First-principles data

## a-InZnO (In:Zn = 1:1), Zn atom (neighbours O at 1.85 and 1.94 Å; H at 1.58 Å; nearest metal Zn at 2.88 Å; 1.58 Å from the defect) at an O vacancy with one H 2.0 Å away (charge -1; as H on metal; the missing O was bonded to 1 In and 3 Zn; the metals nearest to the vacant site are In at 1.6 Å, Zn at 1.9 Å, Zn at 2.1 Å, Zn at 2.6 Å and Zn at 3.3 Å)
r2SCAN results
remark: not checked against measurements; a learned potential made the glass; it may ionize in a larger cell; metals trap two of the electrons, and in HSE06 such forms are almost never as stable as charge +1; without the cell's charged background, about 0.2 eV higher per unit of positive charge; with the core hole its sign may differ
initial-state contribution to the Zn 1s binding energy shift from the average over Zn atoms in the defect-free film: 1.11 eV
defect-induced initial-state shift in the Zn 1s binding energy of the same atom: 0.96 eV

## Mo3Si (space group Pm-3n), free-standing 0.74 nm thick (111) film, 11 atomic layers, both faces Si-terminated
PBEsol on rescaled r2SCAN geometries results
remark: not checked against measurements
energy per atom relative to the bulk crystal at 0 K (excess atoms referenced to diamond-structure Si): 0.690 eV per atom
surface energy per nominal area at 0 K (excess atoms referenced to diamond-cubic Si): 2.84 J m⁻²

## OH⁻ attack on a GeH2(SiH3)-SiH3 cluster representing SiGe with Ge–Si bond rupture in aqueous medium, 6 further explicit waters, etchant at 1 mol/L, direct path with no adduct
ωB97M-V/C-PCM//B3LYP-D4 results
remark: this method missed its lab check
complexation free energy at 25 °C (reactant complex minus separated reactants): 37.5 kJ mol⁻¹
G(intermediate) − G(separated reactants) at 25 °C (bond broken, new group on the center): 107.9 kJ mol⁻¹
Gibbs free energy of the second transition state (H transfer) relative to the separated reactants at 25 °C: 121.3 kJ mol⁻¹
relative Gibbs energy of the post-reaction complex (25 °C, separated reactants as zero): 23.6 kJ mol⁻¹

## substitutional Cu on an In site near the amorphous HfO2/amorphous In3GaZn2O8 interface, 0.6 Å into the amorphous In3GaZn2O8 from interface 2, at a site bonded to 6 O, Fermi level at the VBM of amorphous In3GaZn2O8, against fcc Cu and tetragonal In
HSE06 results
remark: one site in one model; includes a wider rearrangement of the stack; a hybrid's energy for a metal is a doubtful reference; not checked against measurements
defect formation energy E_f for q = +1: 2.66 eV

## bare non-crystalline Al2O3, surface Al atom (bonded to 5 O; 2.4 Å below the adsorbate-free surface's top heavy atom; one of 2 alike) beside intact adsorbed pyridine, coverage 0.90 per nm²
r2SCAN+rVV10 results
remark: one small patch, and a learned potential made the glass; a bond of the surface opens
Al-O bond length (min): 1.75 Å
distance from Al to its farthest bonded O neighbor: 2.16 Å

## monoclinic HfO2 (space group P21/c), C on O's site next to S on O's site, in its lowest form at each charge
r2SCAN results
remark: not checked against measurements
relaxation volume of the defect with charge 0: 6.5 Å3
slope of the defect formation energy versus biaxial strain in the (001) plane (tensile positive) for charge state 0: -221 meV/%
slope of defect formation energy vs. axial tensile strain, uniaxial stress in the [100] direction, q = 0: -21 meV/%

## a-In–Ga–Zn–O with cation ratio In:Ga:Zn = 2:1:1, In atom (bonded to 5 O; 2.79 Å from the defect) at an O vacancy holding two H (charge +2; as one H on metal and a hydroxyl; the missing O was bonded to 1 In, 2 Ga and 1 Zn; nearest metals Ga at 1.7 Å, Zn at 2.0 Å, In at 2.2 Å, Ga at 2.9 Å and In at 3.8 Å)
LAK on r2SCAN geometries results
remark: such values missed their lab check, which had only other elements; a learned potential made the glass
C_Q(¹¹⁵In): -108 MHz

## amorphous InGaZnO4, reaction Zn-O + H2 → Zn-H + H-O of one molecule with one Zn-O bond, at one 2.05 Å bond picked as typical, with the attacked Zn bonded to 5 O, and the leaving O to 2 In and 2 Zn at angles of 94°, 101° and 118° to the bond
rev-vdW-DF2 on r2SCAN+rVV10 geometries results
remark: barely checked against measurements; a learned potential made the glass; probably about 0.2 eV too low, to judge by coupled cluster on molecules; the search is unsure in glasses with a metal; reducing the cations instead may be far more favourable
transition-state energy relative to the gas-phase molecule and pristine glass: 1.71 eV
reaction barrier measured from the molecule's most stable state beside the bond: 0.45 eV

## a-In–Ga–Zn–O with cation ratio In:Ga:Zn = 2:1:3, O atom (bonded to 1 Ga and 2 Zn; to 1 Ga and 3 Zn without the defect; 1.62 Å from the defect) at interstitial H (charge -1; as a hydroxyl; nearest metals Zn at 2.4 Å, Ga at 2.5 Å, Ga at 2.5 Å, Ga at 2.6 Å and Zn at 3.3 Å)
HSE06 on r2SCAN geometries results
remark: such values missed their lab check; a learned potential made the glass; metals trap two of the electrons, and in HSE06 such forms are almost never as stable as charge +1; includes a lasting rearrangement of the glass
¹⁷O quadrupole coupling C_Q (eQV_zz/h): -3.84 MHz

## ScAl7N8 (space group Cm), Nb on Al's site, an ordered alloy, on the 2a site with 4 N neighbours at a mean 1.91 Å, in the growth that favours it most, with chemical potentials relative to the elements of -0.39 eV for Nb and -0.51 eV for Al
r2SCAN with HSE06 band edges results
remark: the host itself is unstable; the chemical potentials are unsure; the defect may not keep this charge in a larger cell; an unsure finite-size correction; not checked against measurements
defect formation energy at the valence band maximum (q = -3): 19.52 eV

## (-111)-oriented monoclinic ZrO2 after surface hydroxylation (4.5 × 10¹⁴ OH/cm² in bridging sites), surface O atom (bonded to 3 Zr, and to Zr of the adsorbate; 0.8 Å below the adsorbate-free surface's top heavy atom) beside intact adsorbed Zr(NEtMe)4, coverage 0.75 per nm²
r2SCAN ΔSCF on r2SCAN+rVV10 geometries results
remark: its lab check passed, but had no case like this; a bond of the surface opens
O 1s core ionization energy (relative to the vacuum level of the surface with no adsorbate, calibrated using one experimental peak): 534.55 eV
XPS chemical shift of O 1s from the substrate component: -0.11 eV
O 1s CLS in the initial-state approximation, relative to the substrate peak: 0.03 eV
O 1s core-level shift from the substrate line (final-state part only): -0.14 eV

## Ga-vacancy defect near the interface of a pseudomorphically strained Al0.25Ga0.75N epilayer on GaN(0001), 6.1 Å into the Al0.25Ga0.75N from interface 2, the N face, (000-1), of GaN against Al0.25Ga0.75N, at a site bonded to 4 N
HISS results
remark: one site in one model; the defect moves or rebonds away from this site; includes a wider rearrangement of the stack; not converged with the cell's size; the same calculation in HSE06 missed its lab check
energy of the +4/+3 transition level relative to the valence-band edge of GaN: 0.40 eV
energy of the +3/0 transition level relative to the valence-band edge of GaN: 0.96 eV

## otherwise H-covered Ge(001)-2×1, reaction B2H6(g) → BH3* + BH3(g) (dissociative adsorption; one BH3 stays on the Ga atom) at the two atoms of one dimer (bare Ge and bare Ga), 2.56 nm² cell
r2SCAN+rVV10 results
remark: the saddle covers only part of the step
TS distance between the B and Ga atoms that become bonded: 2.44 Å
transition-state interatomic distance of the B–B bond broken in the reaction: 1.92 Å
transition-state interatomic distance of the B–H bond broken in the reaction, smaller of two values: 1.34 Å
R(B-H) in the transition-state geometry, longer of the two bonds broken: 1.82 Å
lower bound on the size of the imaginary frequency along the reaction coordinate at the TS: 330 cm⁻¹

## aqueous HF/H3O⁺ cleavage of the B-N bond of the B(NH2)2-NHB(NH2)2 cluster, a model of boron nitride, 3 further explicit waters, etchant at 1 mol/L, its parts already together, associative path
ωB97M-V/SMD//B3LYP-D4 results
remark: this method missed its lab check
electronic energy of the reactant complex relative to the isolated reactants: -119.3 kJ mol⁻¹
ΔE_elec of TS1 (B-F formation) vs. separated reactants: -99.2 kJ mol⁻¹
electronic energy ΔE of the first intermediate (an adduct) with the separated reactants as zero: -159.0 kJ mol⁻¹
electronic energy of the second saddle point (H transfer) relative to the separated-reactant asymptote: -142.6 kJ mol⁻¹
ΔEel(separated reactants → adduct IM2): -195.5 kJ mol⁻¹
ΔE(TS3, H transfer) relative to isolated reactants: -134.6 kJ mol⁻¹

## cleavage by HF2⁻ with NH4⁺ of the Si–N bond of Si(OSiH3)(NH2)2–NHSiH3, a silicon oxynitride cluster, in aqueous medium, 3 further explicit waters, etchant at 1 mol/L, its parts already together, associative path
ωB97M-V/SMD//B3LYP-D4 results
remark: this method missed its lab check
electronic energy of the third intermediate (an adduct) with respect to the isolated reactants: -143.7 kJ mol⁻¹
electronic energy of TS4 relative to separated reactants, 2 H transfers: -85.6 kJ mol⁻¹
E_rel of intermediate 4 (adduct, electronic energy, zero at isolated reactants): -108.7 kJ mol⁻¹
electronic energy ΔE of transition state 5 (Si–N scission) with respect to the free reactants: -82.2 kJ mol⁻¹
electronic energy of the exit-channel complex relative to the separated-reactant asymptote: -174.8 kJ mol⁻¹

## α-quartz GeO2 (space group P3121), Hf on Ge's site next to N on O's site, charge +1, spin 1, about C1 symmetry, nucleus: N with 1 Ge at 1.90 Å and 1 Hf at 2.35 Å, part of the defect and with the most spin
HSE06 results
isotropic hyperfine parameter A_iso of ¹⁴N: 22.8 MHz
nitrogen-14 anisotropic hyperfine parameter (A∥ − a)/2: -22.2 MHz
¹⁴N NQCC: -3.74 MHz
ηQ: 0.04
atomic spin population (Voronoi partitioning): 1.872 electrons
spin-up minus spin-down s occupation in the atom's PAW sphere: 0.041 electrons